DFT results

compound	space group	case	method	result
CoNiH2	Pmma	-	r2SCAN	shear modulus of elasticity 85 GPa; E-modulus 224 GPa
TmBiO$_3$(10-1)	C2/c, monoclinic	-	r2SCAN	surface energy 0.86 J m⁻²
BeAl$_2$S$_4$	Fd-3m, cubic	-	r2SCAN	shear modulus of elasticity 65 GPa; E-modulus 160 GPa
GeN	Cmc2$_1$, orthorhombic	temperature: 300	r2SCAN	lattice thermal conductivity κ$_L$ in the c direction at room temperature from the phonon BTE with the r2SCAN functional 51.49 W/m-K